Simulation summary

Q: What does HSE06 give for Sr4GeTeI2 (P2/m) (+1.5% uniaxial strain along [100])?
A: The V/N is 40 A^3/atom.

Q: What does PBEsol give for Pb3SnSe2Te2 (#42)?
A: The V/N is 31 A^3/atom.

Task: estimate the TM result for InBSb2 (#115).
Answer: V/N 25 A^3/atom

Q: What does SevenNet-0 (machine-learned potential) give for Ru9Mo2Nb (#164)?
A: The V/N is 15 A^3/atom.

Q: What does vdW-DF-cx give for GaAl2Ag3Au3Y3 (#44) (uniaxially strained by +3.6% along [001])?
A: The V/N is 19 A^3/atom.

Q: What does r2SCAN+rVV10 give for MgAl2Se4 (R-3m)?
A: The V/N is 24 A^3/atom.

Task: estimate the PET-OMat-S (machine-learned potential) result for D022-GaMn3 (uniaxially strained by +2% along [001]).
Answer: V/N 13 A^3/atom

Task: estimate the PET-OMat-S (machine-learned potential) result for VRbOBr4 (#5) (remark: doubtful: it relaxed to a cell whose proportions differ from the given one's by over 8%).
Answer: V/N 35 A^3/atom

Task: estimate the TM result for Sn2PtCdO6 (#65).
Answer: V/N 13 A^3/atom

Task: estimate the PBEsol result for ordered In0.5Al1.5NAs (#156) ((11-20)-plane biaxial strain: +0.5%).
Answer: V/N 18 A^3/atom

Task: estimate the PET-OMAD-S (machine-learned potential) result for AuInAg (#46).
Answer: V/N 19 A^3/atom

Task: estimate the HSEsol result for InIr7 (#225).
Answer: V/N 14 A^3/atom